{"formula": "LiIrIn₂", "sg": "#225", "xc": "RPBE", "remark": "not checked against measurements", "squared Drude plasma energy [eV²]": 43.9}
{"formula": "c-CCCH₂CH₂CH(O)CH/W(110)", "xc": "r2SCAN+rVV10//rev-vdW-DF2", "remark": "the same calculation in rev-vdW-DF2 missed its lab check", "formation energy taking H₂O(g), CH₄(g) and H₂(g) as reference states [eV]": 3.76}
{"formula": "non-crystalline Ga₂O₃", "case": "O atom (bonded to 3 Ga; 2.55 Å from the defect) at an O vacancy holding one H (charge -1; as H on metal; the missing O was bonded to 3 Ga; nearest metals Ga at 1.6 Å, Ga at 1.6 Å, Ga at 2.1 Å, Ga at 3.3 Å and Ga at 3.4 Å)", "xc": "HSE06 on r2SCAN geometries", "remark": "such values missed their lab check; a learned potential made the glass; metals trap two of the electrons, and in HSE06 such forms are almost never as stable as charge +1; the sign means little, as η is near 1", "NQCC C_Q for ¹⁷O [MHz]": -5.35}
{"formula": "Lu₂Ir₃Si₅", "sg": "#72", "case": "crystal structure from r2SCAN, cell edges c, a, b in order of increasing length", "xc": "HSE06 + Boltzmann transport with a constant relaxation time", "remark": "the same calculation in r2SCAN missed its lab check on Hall coefficients for a constant mean free path", "low-field ordinary Hall constant at 295 K for a field applied along the a direction (positive if hole-like) [×10⁻¹⁰ m³/C]": 9.74, "ordinary RH (B ∥ b, B → 0, 295 K) [×10⁻¹⁰ m³/C]": -0.725, "295 K low-field ordinary Hall coefficient (B along c, electrons negative, holes positive) [×10⁻¹⁰ m³/C]": 8.59, "ordinary Hall coefficient R0 in the weak-field limit at 295 K, averaged over directions (negative for electron-like carriers) [×10⁻¹⁰ m³/C]": 5.87}
{"formula": "Hf0.5Zr0.5O2/SiO2 on Si(001)", "case": "O vacancy (charge 0; 2.2 Å into the amorphous SiO2 from the Si/SiO2 interface at the channel's upper face; nearest its centre are Si at 1.2 Å, Si at 1.4 Å and O at 2.2 Å) in a stack", "xc": "PBEsol on HSE06 geometries", "remark": "atoms' shifts narrowly missed their lab check; one small model of the interface", "defect-induced initial-state Si 2p CLS of a single atom at 1.2 Å from the centre of the defect [eV]": -0.11, "defect-induced initial-state Si 2p CLS of a single atom at 1.4 Å from the centre of the defect [eV]": -0.09, "defect-induced initial-state O 1s CLS of a single atom at 2.2 Å from the centre of the defect [eV]": 0.02, "defect-induced initial-state O 1s binding-energy shift for one atom 2.3 Å from the defect center (lower-valued of 2 site types at that distance) [eV]": 0.02, "initial-state contribution to the defect-induced O 1s binding-energy shift ΔEB, averaged over 2 atoms 2.3 Å from the defect center (algebraically higher of 2 distinct shifts at that distance) [eV]": 0.11, "defect-induced initial-state O 1s CLS of a single atom at 2.6 Å from the centre of the defect [eV]": -0.08}
{"formula": "In-Ga-Zn oxide (amorphous, 3:1:2 metal atomic ratio)", "case": "O atom (bonded to 1 Ga and 2 Zn; to 1 In, 1 Ga and 2 Zn without the defect; 3.15 Å from the defect) at an O vacancy (charge +2; the missing O was bonded to 1 In, 1 Ga and 2 Zn; nearest metals Zn at 2.6 Å, Zn at 2.9 Å, Ga at 3.1 Å, In at 3.1 Å and In at 3.4 Å)", "xc": "LAK on r2SCAN geometries", "remark": "such values missed their lab check; a learned potential made the glass; includes a lasting rearrangement of the glass", "NQCC C_Q for ¹⁷O [MHz]": 4.36}
{"formula": "In-Ga-Zn oxide (amorphous, 2:1:1 metal atomic ratio)", "case": "Ga atom (bonded to 4 O; 3.68 Å from the defect) at an O vacancy (charge 0; the missing O was bonded to 1 In, 1 Ga and 1 Zn; nearest metals Ga at 1.5 Å, In at 1.7 Å, Zn at 2.0 Å, Ga at 3.1 Å and Zn at 3.5 Å)", "xc": "r2SCAN", "remark": "not checked against measurements; a learned potential made the glass; with the core hole its sign may differ", "initial-state Ga 1s core-level shift (CLS) from the mean Ga binding energy in the defect-free film [eV]": 0.31, "initial-state gallium 1s core-electron binding energy minus that of the same atom without the defect [eV]": 0.06}
{"formula": "aqueous oxidation of the Si-B bond of Si(OH)3-BH3⁻ (a cluster model of boron-doped silicon) by peracetic acid", "case": "etchant conc. 1 M, single-step oxidation, 3 added explicit H₂O", "xc": "B3LYP-D4/C-PCM", "remark": "this method missed its lab check", "increase in Gibbs energy at 25 °C across the pair of points setting the barrier in ωB97M-V [kJ mol⁻¹]": 79.1}